triclinic Zr$_{2}$Sc$_{7}$S$_{11}$ [P$\bar{1}$, No. 2]; r2SCAN+rVV10; relative volume change upon reaction with lithium down to 0.05 V 90 %